With r²SCAN+rVV10, we obtain for Al3 As2 Li1 Se2 [P-4m2, tetragonal] a net magnetization of 0.00 μB per atom.
Calculations on N2 Nb1 Y1 [P63/mmc, hexagonal] with HSEsol yield a net magnetization of 0.00 μB per atom.
Calculations on Bi1 Ru1 Se1 [P21/c, monoclinic] with r²SCAN yield a net magnetization of 0.00 μB per atom.
With vdW-DF3-opt2, we obtain for β-SnSe [Cmcm, orthorhombic] a net magnetization of 0.00 μB per atom.
Calculations on Sr8SiTe5Br2 [I4/mmm] with r²SCAN+rVV10 yield a net magnetization of 0.00 μB per atom.
Calculations on N3 Sb12 Sn1 Zr20 [P-31m, trigonal] with r²SCAN yield a net magnetization of 0.00 μB per atom.
With r²SCAN, we obtain for Zr20Sb12N3Te [P-31m] a net magnetization of 0.00 μB per atom.
With HSE06, we obtain for ordered ReSe1.5S0.5 [P-1, triclinic] a net magnetization of 0.00 μB per atom.
Calculations on O8 Sn3 Ti1 [P2, monoclinic] with r²SCAN+rVV10 yield a net magnetization of 0.00 μB per atom.
With r²SCAN, we obtain for Co4 I1 La3 Si4 [I-4m2, tetragonal] a net magnetization of 0.00 μB per atom.
Calculations on Ca1 Cd2 F8 I6 Si2 [P-3, trigonal] with r²SCAN yield a net magnetization of 0.00 μB per atom.
Calculations on Sc3SbTe3 [P-3] with r²SCAN+rVV10 yield a net magnetization of 0.00 μB per atom.